DFT results

TlY₄S₂ [No. 63] / r2SCAN / density 5.89 g/cm³ / energy above competing phases 2 meV/atom / cohesive energy 5.00 eV/atom / states at Fermi level 0.61 per eV per atom
CrScTeO₆ [No. 150] / r2SCAN / density 5.31 g/cm³ / energy above competing phases 9 meV/atom / cohesive energy 5.26 eV/atom
W₃Nb₅ [No. 123] / r2SCAN / density 12.33 g/cm³ / energy above competing phases 15 meV/atom / cohesive energy 7.02 eV/atom / states at Fermi level 0.85 per eV per atom
Nb₇BaO₉ [No. 123] / PBEsol / density 7.18 g/cm³ / energy above competing phases -4 meV/atom / states at Fermi level 0.28 per eV per atom